DFT results

Task: estimate the PBEsol+DMFT result for TiP<sub>4</sub> (space group Cmmm, orthorhombic).
Answer: largest lasting moment of a d shell in the paramagnet 0.197 μB, largest instantaneous moment of a d shell 1.624 μB and mass enhancement of the quasiparticles 1.148

Task: estimate the PBEsol+DMFT result for Sr5Cu2O8 (space group I4/mmm).
Answer: largest lasting moment of a d shell in the paramagnet 0.000 μB and largest instantaneous moment of a d shell 0.808 μB

Task: estimate the PBEsol+DMFT result for fcc Fe (space group Fm-3m).
Answer: largest lasting moment of a d shell in the paramagnet 1.636 μB and largest instantaneous moment of a d shell 2.351 μB

Task: estimate the PBEsol+DMFT result for Cr2AgS4 (space group I41/amd).
Answer: largest lasting moment of a d shell in the paramagnet 2.981 μB and largest instantaneous moment of a d shell 3.243 μB